DFT results

Formula; Symmetry; Theory; Remark; Result
Cs₂RbCu₂Br₆; P-1, no. 2; r2SCAN+U+rVV10; -; "first-neighbor distance r(Cu–Br) 2.38 Å; first-neighbor distance r(Rb–Br) 3.31 Å; first-neighbor distance r(Cs–Br) 3.58 Å"
MnSO₃; P2₁/c, no. 14; r2SCAN+U; -; "log-log slope of magnetic moment versus volume 0.04; bulk modulus under hydrostatic loading 36.3 GPa"
C12H24Br2CaN6O7; C2; r2SCAN+rVV10; -; B_0 18 GPa
LiHfON; P4/mmm; r2SCAN; -; energy separation ΔE to the next valence band 0.00 eV
V₂MoB₂; P4/mbm, no. 127; r2SCAN; -; "real dielectric function ε_1(633 nm) 7.3; optical dielectric constant (imaginary part, 633 nm) 25"
PbNdInCl₆; P-31c, no. 163; r2SCAN+rVV10 shifted to the HSE06 gap; 4f levels left out; "photon energy at which the direct absorption coefficient reaches 1 μm⁻¹ 4.36 eV; calculated absorption threshold measured from the band-gap energy 0.05 eV; photon energy at which the direct absorption coefficient reaches 10 μm⁻¹ 4.46 eV; direct absorption coefficient at 589 nm 0.00 per μm; photovoltaic efficiency limit of a 0.5 μm film from direct optical transitions 0.0 %"
Sr₂Au₃Ga₂; Cmcm, no. 63; r2SCAN; -; N(E_F) with SOC 0.39 per eV per atom
Ba2Zn2(PO4)2(TeO3); P21/c; r2SCAN; -; "mean atoms-in-molecules (AIM) basin volume for Ba 24.4 Å^3; mean atoms-in-molecules (AIM) basin volume for Zn 10.6 Å^3; mean atoms-in-molecules (AIM) basin volume for P 2.8 Å^3; mean atoms-in-molecules (AIM) basin volume for Te 18.5 Å^3; mean atoms-in-molecules (AIM) basin volume for O 15.8 Å^3"
La₂MgPd₃Si₄; P-4m2, no. 115; r2SCAN; -; "Im ε_inter at ħω = 3 eV 10; Im ε_inter at ħω = 5 eV 7.3"
Ga₂Al₂Sn; P4/mbm, no. 127; r2SCAN; -; "Sn 5s orbital occupancy per atom 1.5; Sn 5s-band center vs. E_F (occupied states) -6.54 eV; Sn 5p orbital occupancy per atom 2.2; Sn 5p-band center vs. E_F (occupied states) -3.62 eV"
Sc9In2Al; P4/mmm; r2SCAN; -; "Al 3p orbital occupancy per atom 2.8; Al 3p-band center vs. E_F (occupied states) -1.83 eV"
Na₃DyTm₂S₆; C2/m, no. 12; r2SCAN; -; average volume per atom 22.1 Å³ per atom
Y₃Pt₉GaB₂; P-3m1, no. 164; r2SCAN; -; N(E_F) with SOC 0.14 per eV per atom
C₃₂H₃₆Al₂Cl₂CrN₂S₂; P-1, no. 2; r2SCAN+rVV10; -; calculated E_gap 2.49 eV
EuSi; Cmcm, no. 63; r2SCAN; -; "mean atoms-in-molecules (AIM) basin volume for Eu 22.1 Å^3; mean atoms-in-molecules (AIM) basin volume for Si 27.8 Å^3"
AgZn₃(CO₃)₄; C2, no. 5; r2SCAN; -; avg. spin mag. moment per Ag (own + induced) 1 μ_B
FeTa₂O₆; P2, no. 3; r2SCAN+U; -; formation energy per atom -2.86 eV per atom
NbCu₂; P6/mmm, no. 191; r2SCAN; -; "mean atoms-in-molecules (AIM) basin volume for Nb 14.1 Å^3; mean atoms-in-molecules (AIM) basin volume for Cu 13.2 Å^3"
WRh₆Pt; C2/m, no. 12; r2SCAN; -; density of states at the Fermi level 1.18 per eV per atom
SrCu₂GaS₄; I-42m, no. 121; r2SCAN; -; "log-log slope of magnetic moment versus volume 1.48; bulk modulus under hydrostatic loading 61.6 GPa"
C₈H₄₀N₄O₁₆P₄; P2₁/c, no. 14; r2SCAN+rVV10; -; "band gap pressure coefficient 209 meV/GPa; calculated derivative of the band gap with respect to ln V -4.51 eV; calculated volume deformation potential of the minimum direct band gap -4.88 eV; bulk modulus under hydrostatic loading 21.5 GPa"
Fe₃W₄N₈; C2/m, no. 12; r2SCAN; -; average volume per atom 10.2 Å³ per atom
Ca3Au2Sn4; C2/m; r2SCAN; -; "mean atoms-in-molecules (AIM) basin volume for Ca 14.7 Å^3; mean atoms-in-molecules (AIM) basin volume for Au 31.9 Å^3; mean atoms-in-molecules (AIM) basin volume for Sn 30.2 Å^3"
La₃P₂Se; P-3m1, no. 164; r2SCAN+rVV10; -; "principal EFG component V_zz at the P site 0.54 ×10²¹ V/m²; η_Q(P) 0.00; principal EFG component V_zz at the Se site -1.12 ×10²¹ V/m²; η_Q(Se) 0.00"